First-principles data

With optB86b-vdW, we obtain for Al4NAs3 [Amm2, #38] (+1.5% biaxial strain in the (001) plane, other dimensions held) a calculated band gap Eg of 0.00 eV.

With MACE-MPA-0 (machine-learned potential), we obtain for CaCu4Sn [F-43m, #216] a Voigt–Reuss–Hill shear modulus of 29.91 GPa, a polycrystalline Young's modulus (Hill) of 79.69 GPa, an elastic modulus C11 of 108.0 GPa, an elastic modulus C12 of 64.62 GPa, an elastic modulus C44 of 37.10 GPa and a polycrystalline Poisson's ratio ν (Hill average) of 0.332.

With PET-OMat-S (machine-learned potential), we obtain for ZrMoSi2 [Pmc21, #26] a formation energy per atom of -0.53 eV atom⁻¹.

Calculations on TaTiNb4Si4 [P4/m] with HSE06 hybrid DFT yield a formation energy per atom of -0.83 eV atom⁻¹.

Calculations on AlCu [P6/mmm] (+2.4% uniaxial strain along [1-100], other dimensions held) with r2SCAN meta-GGA (remark: without LO-TO splitting) yield a highest optical phonon frequency at Γ of 351 cm-1.

With WC, we obtain for AlB2-type NbB2 [P6/mmm] (+1.2% shear strain between [11-20] and [0001]) a density of states within about 0.2 eV of the Fermi energy of 0.345 states/eV per atom and a Fermi-surface average of vF of 8.148 10⁵ m/s.

With BEEF-vdW, we obtain for Y6Pd2Li3Ag [I4mm, #107] a formation energy per atom of -0.29 eV atom⁻¹.

With DFT-LDA, we obtain for TiRhNi2 [I4/mmm, #139] (at 4.5 GPa) a density of states within about 0.2 eV of the Fermi energy of 1.296 states/eV per atom, a Fermi-surface average of vF of 1.845 10⁵ m/s, a spin polarization P close to the Fermi level of -10.58 % and a highest spin magnetic moment among all atomic sites of 0.118 μB.

Calculations on CaHgZn2Te4 [I-4] with GGA-PBEsol (remark: doubtful) yield a static dielectric constant κ of 12.9.

Calculations on Ti2Ta3WC3 [P3m1, #156] with DFT-LDA yield an atomic volume of 12.8 Å^3/atom.

Calculations on YSc2Ga3N6 [P-3m1] with rMS-RPBEl yield a hole effective mass mh* harmonically averaged over directions of 0.503 m₀.

Calculations on GaSeS [Pmna, #53] with PET-OMat-S (machine-learned potential) yield an incompressibility of 24 GPa.